Simulation summary

We ran rev-vdW-DF2 on the cyclo-C(CH2CH3)CHCH(O)CHCH adsorption structure on Ru(10-11) (remark: this method missed its lab check) and found that its ΔE_f (vs. CH4(g), H2O(g), H2(g)) is 4.75 eV.